Computed values

wurtzite CdTe, (101̄0) face, 11.9 Å film; HSE06@PBE; valence band maximum below the vacuum level 5.7 eV; vs experimental value: CdTe (F-43m): ionisation energy 5.9 eV (photoemission threshold)
AlCu2InO4 (P-3m1), (11-20) surface, 7.8 Å film; HSEsol; valence band maximum below the vacuum level 5.3 eV
ordered AlP₀.₅Sb₀.₅ (R3m), (112̄0) face, 14.4 Å film; PBEsol; valence band maximum below the vacuum level 4.8 eV
Al2BAs3 (P3m1), (11-20) surface, 7.7 Å film; HSE06; valence band maximum below the vacuum level 5.6 eV
LaYO3 (C2/m), (010) surface, 7.6 Å film; PBE; valence band maximum below the vacuum level 4.1 eV
HfSiC₂ (R3m), (112̄0) face, 4.9 Å film; r2SCAN; valence band maximum below the vacuum level 3.8 eV
CsSbO₂ (C2/c), (001) face, 9.4 Å film; LDA; valence band maximum below the vacuum level 4.6 eV
tetragonal rutile VO₂, (001) face, 4.2 Å film; r2SCAN; valence band maximum below the vacuum level 5.1 eV
ordered In₀.₅Ga₀.₅Se (R3m), two-dimensional structure, 1 layer; PBE (remark: doubtful); valence band maximum below the vacuum level 6.1 eV
rhombohedral Sb (R3̄m), (0001) face, 3.7 Å film; PBE; valence band maximum below the vacuum level 5.0 eV
Bi₃SbSe₆, neutral Se-site vacancy (VSe) (site 2 of 6) in a sheet, 20-atom cell; LDA (remark: doubtful); valence band maximum below the vacuum level 5.3 eV
HfZrS4 (C2/m), sheet, 1 layer; PBE0@PBE; valence band maximum below the vacuum level 7.3 eV
AgGaNBr (R3m), (112̄0) face, 6.6 Å film; PBEsol; valence band maximum below the vacuum level 5.8 eV
skippenite (Bi₂Se₂Te), two-dimensional structure, 3 layers; PBE; valence band maximum below the vacuum level 5.5 eV
GeSiN₂O (P2₁), (100) face, 14.4 Å film; PBEsol; valence band maximum below the vacuum level 6.8 eV
NaI (Fm3̄m), (110) face, 6.8 Å film; PBE; valence band maximum below the vacuum level 5.4 eV; vs experimental value: NaI (Fm-3m): ionisation energy 7.26 eV (photoelectric threshold)